Calculated properties

InAl5Sb6 (space group P3m1), Pb substituting for In, 1 in 4 by r²SCAN (remark: doubtful: the moment doesn't fit the electron count, so bands are partly filled on this k-mesh) => computed HOMO-LUMO energy gap ΔEHL 0.000 eV
SSe7Sn3Ti (space group Pm, #6) by N12 => computed HOMO-LUMO energy gap ΔEHL 0.000 eV
HfMgO6V2 (space group R3, #146), point defect Sb_Hf, 1/4 substitution by HSE06 => computed HOMO-LUMO energy gap ΔEHL 1.065 eV, net magnetic moment of the simulation cell (spin only) 17 Bohr magnetons, largest single-site spin moment (m_max) 2.214 Bohr magnetons
pilsenite (Bi4Te3) by optB86b-vdW (remark: doubtful: the k-points may have missed a band edge, or a crossing of bands) => computed HOMO-LUMO energy gap ΔEHL 0.030 eV
AgCl5Na4 (space group C2/m, #12), point defect Se_Cl (site 2 of 3), 1/15 substitution by DD-PBE0 => computed HOMO-LUMO energy gap ΔEHL 3.199 eV, net magnetic moment of the simulation cell (spin only) 1 Bohr magnetons, largest single-site spin moment (m_max) 0.521 Bohr magnetons
Cd4MgO5 (space group I-4, #82), point defect N_O (next to 4 Cd), 1/20 substitution by vdW-DF2 => computed HOMO-LUMO energy gap ΔEHL 0.000 eV
stannite CdCu2S4Sn by N12-SX => computed HOMO-LUMO energy gap ΔEHL 1.112 eV
S3Se2Te3Zn8 (space group Pm, #6), point defect Sb_Se (site 2 of 2), 1/4 substitution by PBEsol => computed HOMO-LUMO energy gap ΔEHL 0.000 eV
AlAs4In5P2 (space group Cm, #8), neutral point defect Al_i, 36 atoms per supercell by PBEsol+D3(BJ) => computed HOMO-LUMO energy gap ΔEHL 0.000 eV
HfPtSi (space group Pnma), Sn substituting for Pt, 1 in 8 by r²SCAN+rVV10 => computed HOMO-LUMO energy gap ΔEHL 0.000 eV
B2MnO6Ti (space group R-3, #148), neutral point defect V_Ti, 40 atoms per supercell by HSE06 => computed HOMO-LUMO energy gap ΔEHL 1.322 eV, net magnetic moment of the simulation cell (spin only) 16 Bohr magnetons, largest single-site spin moment (m_max) 3.864 Bohr magnetons
Pb4SSeTe2 (space group R-3m, #166), point defect As_Se, 1/4 substitution by PBEsol => computed HOMO-LUMO energy gap ΔEHL 0.000 eV
AlAs2Ga7Sb6 (space group Cm, #8), neutral point defect V_As (next to 4 Ga), 32 atoms per supercell by HSE06 => computed HOMO-LUMO energy gap ΔEHL 0.000 eV
S4Se4Sn3Ti (space group C2, #5), point defect Cl_Se (site 1 of 2), 1/8 substitution by PBEsol => computed HOMO-LUMO energy gap ΔEHL 0.000 eV
As5Ga4In2Sb (space group Pm, #6) by r²SCAN+D3(BJ) => computed HOMO-LUMO energy gap ΔEHL 0.000 eV
WO2Cl2, S substituting for Cl in a sheet, 12.5% S by HISS => computed HOMO-LUMO energy gap ΔEHL 1.756 eV, net magnetic moment of the simulation cell (spin only) 1 Bohr magnetons, largest single-site spin moment (m_max) 0.492 Bohr magnetons
Hf2Se8SnZr (space group P3m1, #156), point defect Br_Se (site 3 of 8), 1/24 substitution by HSE06+D3(BJ) => computed HOMO-LUMO energy gap ΔEHL 0.000 eV
Cd3STe2 (space group P3m1), Ag substituting for Cd (next to 1 S and 3 Te), 8.33% Ag by DD-r²SCANH => computed HOMO-LUMO energy gap ΔEHL 0.000 eV
åkermanite-type Ba2CoGe2O7, neutral point defect Co_Ge, 24 atoms per supercell by HSE06 => computed HOMO-LUMO energy gap ΔEHL 0.765 eV, net magnetic moment of the simulation cell (spin only) 11 Bohr magnetons, largest single-site spin moment (m_max) 3.006 Bohr magnetons
O3S (space group P2_1/c, #14), point defect Nb_S, 1/8 substitution by DD-RSH-CAM => computed HOMO-LUMO energy gap ΔEHL 7.099 eV, net magnetic moment of the simulation cell (spin only) 1 Bohr magnetons, largest single-site spin moment (m_max) 0.789 Bohr magnetons
InSb (space group P3m1, #156), point defect Se_In, 1/18 substitution by PBEsol (remark: doubtful: the moment doesn't fit the electron count, so bands are partly filled on this k-mesh) => computed HOMO-LUMO energy gap ΔEHL 0.000 eV
γ-Ni2O4Si, point defect Rh_Ni, 1/16 substitution by r²SCAN+rVV10 => computed HOMO-LUMO energy gap ΔEHL 0.000 eV
Cu2SnCl6, Pd substituting for Cu in a sheet, 1 in 8 by HSE12s => computed HOMO-LUMO energy gap ΔEHL 2.118 eV, net magnetic moment of the simulation cell (spin only) 1 Bohr magnetons, largest single-site spin moment (m_max) 0.872 Bohr magnetons
Mg2P4SiSn (space group I-4, #82), point defect Bi_Sn, 1/8 substitution by LC-ωPBE => computed HOMO-LUMO energy gap ΔEHL 4.513 eV, net magnetic moment of the simulation cell (spin only) 1 Bohr magnetons, largest single-site spin moment (m_max) 0.132 Bohr magnetons
BiSbSc2Te6 (space group P1, #1), point defect Ti_Sc (site 2 of 2), 1/6 substitution by rVV10 => computed HOMO-LUMO energy gap ΔEHL 0.000 eV
Pb2BiAuS3Te2 (space group Pmmn) by rVV10 => computed HOMO-LUMO energy gap ΔEHL 0.000 eV
alpha-P2Zn3, point defect Ir_Zn (site 1 of 3), 1/24 substitution by r²SCAN+D3(BJ)-ATM+SOC => computed HOMO-LUMO energy gap ΔEHL 0.000 eV
As7Ga3In4 (space group P1, #1), neutral point defect As_Ga (site 2 of 3), 28 atoms per supercell by HSE06 => computed HOMO-LUMO energy gap ΔEHL 0.000 eV
Ag2HgS2SnTe2 (space group C2, #5), point defect I_S, 1/8 substitution by optB88-vdW => computed HOMO-LUMO energy gap ΔEHL 0.000 eV
AlGa2InSb4 (space group Amm2, #38), neutral point defect Sb_In, 32 atoms per supercell by r²SCAN => computed HOMO-LUMO energy gap ΔEHL 0.000 eV, computed widest gap in the density of states around EF 0.206 eV
AsGa2Sb (space group P3m1, #156), point defect Ge_Ga (next to 4 Sb), 1/16 substitution by LDA => computed HOMO-LUMO energy gap ΔEHL 0.000 eV
Cu2GeHgSSe3 (space group Cm, #8), point defect Pt_Cu, 1/8 substitution by optB88-vdW => computed HOMO-LUMO energy gap ΔEHL 0.000 eV